First-principles data

Ru2O5 (C2/m), neutral Ru vacancy, 28-atom cell, O-rich | GAM (remark: doubtful: it includes the strain energy of another functional's geometry) | defect formation enthalpy ΔHf 1.8 eV
Ga4AlN2As3 (R3m), neutral As vacancy (site 2 of 3), 30-atom cell, from the pure elements | r²SCAN+D3(BJ) | defect formation enthalpy ΔHf 2.1 eV
SnSSe (C2), neutral Sn vacancy, 36-atom cell, from the pure elements | DFT-r2SCAN (remark: doubtful: it includes the strain energy of another functional's geometry) | defect formation enthalpy ΔHf 2.6 eV
Ru3NiAl6 (Amm2), neutral Ru vacancy (next to 9 Al, 1 Ni and 4 Ru), 30-atom cell, from the pure elements | DFT-PBEsol | defect formation enthalpy ΔHf 1.9 eV
La8Ir3RhAu3 (No. 166), neutral lanthanum vacancy defect (6-fold site), pure-element reservoirs, 30-atom supercell | SevenNet-0 (machine-learned potential) | defect formation enthalpy ΔHf 3.6 eV
Mo4S7Te (No. 156), neutral sulfur vacancy defect (site 1 of 7), pure-element reservoirs, 36-atom supercell | r²SCAN+D3(BJ) | defect formation enthalpy ΔHf 3.5 eV
NaFeGe2O6 (No. 15), neutral iron vacancy defect, pure-element reservoirs, 40-atom supercell | r²SCAN+rVV10 (remark: not the ground state; doubtful: it includes the strain energy of another functional's geometry) | defect formation enthalpy ΔHf 7.3 eV
NbRuAu (No. 63), neutral gold antisite on the niobium site, pure-element reservoirs, 36-atom supercell | SevenNet-l3i5 (machine-learned potential) | defect formation enthalpy ΔHf 1.2 eV